Simulation summary

YAG (Y3Al5O12) in Ia-3d, Ag on Y's site / hybrid DFT (HSE06) / distance from the Ag atom to its nearest neighbour, O (charge +2): 2.15 Å / displacement of the Ag atom from the lattice site (charge +2): 0.38 Å / distance from the Ag atom to its nearest neighbour, O (charge +1): 2.23 Å / displacement of the Ag atom from the lattice site (charge +1): 0.23 Å / distance from the Ag atom to its nearest neighbour, O (charge 0): 2.03 Å / displacement of the Ag atom from the lattice site (charge 0): 0.25 Å